Computed values

Zn-O bond cleavage of the Zn(OH)(H₂O)₂-OGa(OH)₂(H₂O) cluster for an oxide of In, Ga, Zn or Sn such as IGZO or ITO, by oxalic acid in aqueous solution, with 3 extra explicit water molecules and 1 M etchant, route where the new group first attaches to the metal; PBE0-D3(BJ)/SMD//B3LYP-D4 (remark: this method missed its lab check; the change with temperature is unreliable; the metal has fewer neighbors than in many solids, so may react far more easily than its film; the metal may hold too few waters; ωB97M-V's barriers on metals are below measured ones; forms with a further bridge, which can be much lower, were left out); log10 of the Eyring rate constant per bond (s⁻¹) at 80 °C and 1 M etchant: 8.6